Within ωB97X-D3(BJ), the gas-phase ligand exchange RuCl4 + Zn(C2H5)2 → Ru(C2H5)Cl3 + Zn(C2H5)Cl is found to have a d(Zn–C) of the reacting bond in the second reactant of 1.96 angstrom, a MBO of the reacting Zn–C bond in reactant 2 of 0.97 and a Hirshfeld partial charge on the Zn atom of the second reactant of 0.48 e.